{"compound": "I4/mmm Pt2Si(112) on F-43m GaAs(110)", "method": "r2SCAN+rVV10", "remark": "this method failed a lab check: work of separation", "work of separation [J/m^2]": 1.71}
{"compound": "Cr2AlC (10-10) on a RbTmO2 (10-14) substrate", "method": "r2SCAN+rVV10", "remark": "this method failed a lab check: work of separation", "work of separation [J/m^2]": 0.879}
{"compound": "Fm-3m VN(100) on Fm-3m Co2FeAl(100)", "method": "r2SCAN+rVV10", "work of separation [J/m^2]": 4.92, "shortest nearest-neighbour distance across the interface [angstrom]": 1.91, "contact potential difference Φ(film) − Φ(substrate) [eV]": -0.353}
{"compound": "P63/mmc Cd(0001) on I-42d AgInS2(103)", "method": "r2SCAN+rVV10", "remark": "this method failed a lab check: work of separation", "work of separation [J/m^2]": 0.854}
{"compound": "Ti9Se2 (010) on a BaBr2 (100) substrate", "method": "r2SCAN+rVV10", "remark": "this method failed a lab check: work of separation", "work of separation [J/m^2]": 0.681}
{"compound": "Pnma CuSbS2(001) on Pmn21 Cu2ZnSiS4(010)", "method": "r2SCAN+rVV10", "work of separation [J/m^2]": 0.870, "shortest nearest-neighbour distance across the interface [angstrom]": 2.26, "interface dipole Δ [eV]": 0.438}
{"compound": "KNdTe2 (10-14) on an AlTaO4 (010) substrate", "method": "r2SCAN+rVV10", "work of separation [J/m^2]": 1.22, "shortest nearest-neighbour distance across the interface [angstrom]": 2.49, "interface dipole Δ [eV]": -0.0895}
{"compound": "Pt2Si3 (10-10) on an InP (110) substrate", "method": "r2SCAN+rVV10", "remark": "this method failed a lab check: work of separation", "work of separation [J/m^2]": 1.31}
{"compound": "ScPt3 (111) on a Ru (0001) substrate, lattice match 2", "method": "r2SCAN+rVV10", "work of separation [J/m^2]": 4.34, "shortest nearest-neighbour distance across the interface [angstrom]": 2.55, "contact potential difference Φ(film) − Φ(substrate) [eV]": -0.199}
{"compound": "R-3m RbSmS2(0001) on R-3c Al2O3(0001)", "method": "r2SCAN+rVV10", "work of separation [J/m^2]": 0.479, "shortest nearest-neighbour distance across the interface [angstrom]": 2.50, "interface dipole Δ [eV]": -2.75}
{"compound": "Na (100) on a cubic GeTe (100) substrate", "method": "r2SCAN+rVV10", "remark": "this method failed a lab check: work of separation", "work of separation [J/m^2]": 0.685}
{"compound": "SrIn2P2 (0001) on a monoclinic HfZrO4 (001) [ferroelectric hafnia (100)] substrate", "method": "r2SCAN+rVV10", "work of separation [J/m^2]": 1.01, "shortest nearest-neighbour distance across the interface [angstrom]": 2.19, "interface dipole Δ [eV]": -0.306}
{"compound": "P-3m1 Ta2C(10-10) on Pca21 HfO2(100)", "method": "r2SCAN+rVV10", "remark": "this method failed a lab check: work of separation", "work of separation [J/m^2]": 2.34}
{"compound": "Pnnm PtO2(010) on Pnma YCrO3(001)", "method": "r2SCAN+rVV10", "work of separation [J/m^2]": 3.61, "shortest nearest-neighbour distance across the interface [angstrom]": 1.91, "interface dipole Δ [eV]": 2.96}
{"compound": "CdSnP2 (110) on a Sc2Te3 (001) substrate", "method": "r2SCAN+rVV10", "work of separation [J/m^2]": 1.00, "shortest nearest-neighbour distance across the interface [angstrom]": 2.70, "interface dipole Δ [eV]": 0.0911}
{"compound": "InP (110) on a NaYS2 (10-14) substrate", "method": "r2SCAN+rVV10", "work of separation [J/m^2]": 0.599, "shortest nearest-neighbour distance across the interface [angstrom]": 2.70, "interface dipole Δ [eV]": 0.954}